We ran r2SCAN+rVV10 with HSE06 band edges on an Al₂O₃(0001) (R-3c)/ZnTe(110) (F-43m) stack and found that its valence offset (film less substrate) is -3.17 eV and its conduction offset (film less substrate) is 2.99 eV.
When a CsF(110) (Fm-3m)/Bi₂Al₄O₉(100) (Pbam) stack is calculated with r2SCAN+rVV10 with HSE06 band edges, the valence offset (film less substrate) is -1.47 eV and the conduction offset (film less substrate) is 2.01 eV.
When a TiO₂(100) (P4₂/mnm)/TlF(100) (Pbcm) stack is calculated with r2SCAN+rVV10 with HSE06 band edges, the valence offset (film less substrate) is -1.93 eV and the conduction offset (film less substrate) is -2.05 eV.
We ran r2SCAN+rVV10 with HSE06 band edges on an AlN(10-10) (P6₃mc)/MgF₂(110) (P4₂/mnm) stack and found that its valence offset (film less substrate) is 4.15 eV and its conduction offset (film less substrate) is 0.166 eV.